Calculated properties

cubic EuHfO6SrZr in F-43m (at 2 GPa) was studied in r²SCAN, where its highest spin magnetic moment among all atomic sites equals 6.592 μ_B.